compound & case & theory & remark & result \\
\hline
substitutional N at the O site in a-InGaZnO with In:Ga:Zn = 1:3:2 & host O site with Ga/Zn/Zn/In neighbours originally at 1.79/1.94/2.10/2.41 Å, EF at CB minimum, w.r.t. ½N2 and ½O2 & HSE & a learned potential made the glass; not checked against measurements, and a related check on crystals missed; one site in one model; includes a lasting rearrangement of the glass & E_form, charge state +1 5.71 eV \\
substitutional N at the O site in a-InGaZnO with In:Ga:Zn = 2:3:1 & O site with d(O–Ga) = 1.86 Å, d(O–Zn) = 2.05 Å and d(O–In) = 2.10, 2.30 Å in the defect-free cell, εF at CBM, μ = ½E(N2) and ½E(O2) & DD-PBE0 & a learned potential made the glass; not checked against measurements, and a related check on crystals missed; one site in one model & E_form, charge state +1 5.76 eV; E_form, charge state -1 3.33 eV \\
substitutional N at the O site in a-InGaZnO with In:Ga:Zn = 3:2:1 & O site originally coordinated by two Ga (1.88, 1.89 Å) and two In (2.25, 2.29 Å), Fermi level at the CBM, relative to ½N2 and ½O2 & r²SCAN & a learned potential made the glass; not checked against measurements, and a related check on crystals missed; a single hole may be bound too weakly; one site in one model & E_form, charge state 0 4.76 eV \\
SiF3 adsorbed on Rh(111) & - & rev-vdW-DF2 & this method missed its lab check & energy of formation from HF(g), SiH4(g) and H2(g) -4.96 eV \\
CH3CH2O on Ir(111) & - & optB88-vdW//rev-vdW-DF2 & the same calculation in rev-vdW-DF2 missed its lab check & energy of formation from CH4(g), H2O(g) and H2(g) 1.40 eV \\
SiHCH3/PtSi(011), Si-terminated, axes b < a < c & - & optB88-vdW//rev-vdW-DF2 & the same calculation in rev-vdW-DF2 missed its lab check & energy of formation from CH4(g), SiH4(g) and H2(g) -0.32 eV \\
Mo(NH2)F5 adsorbed on Mo/N-terminated β-Mo2N(001) & - & RPBE//rev-vdW-DF2 & the same calculation in rev-vdW-DF2 missed its lab check & formation energy relative to Mo(s), HF(g), NH3(g) and H2(g) -3.59 eV \\
Ir-site vacancy in a-Ir45Ta55 & mean value over the sites sampled & r²SCAN & not checked against measurements; a learned potential made the glass; only 2 sites gave a value; sites were chosen for an easy hop of the host's atom & ΔEf relative to bulk iridium 2.71 eV \\
RuO3(OH) adsorbed on the Al-terminated RuAl(100) surface & - & rev-vdW-DF2 & this method missed its lab check & formation energy with Ru(s), H2O(g) and H2(g) as reference states -1.91 eV \\
OH on W(110) & - & r2SCAN+rVV10//rev-vdW-DF2 & the same calculation in rev-vdW-DF2 missed its lab check & ΔE_form (ref. H2O(g) and H2(g)) -1.49 eV \\
SiHCl2/IrSi(011), Si-terminated, axes b < a < c & - & r2SCAN+rVV10//rev-vdW-DF2 & the same calculation in rev-vdW-DF2 missed its lab check; some starts fell apart, so it may be short-lived & energy of formation from HCl(g), SiH4(g) and H2(g) -3.62 eV \\
O2 interstitial in amorphous In-Ga oxide with a cation ratio of In:Ga = 3:1 & relative to O2 gas with EF at the conduction band minimum, for a void-adjacent site whose q = 0 configuration is triplet O2 with neither O metal-bound & HSE06 (relaxed in HSE06) & a learned potential made the glass; not checked against measurements, and a related check on crystals missed; without dispersion; one site in one model & E_form, charge state 0 1.19 eV; E_form, charge state -1 0.58 eV; E_form, charge state -2 0.45 eV \\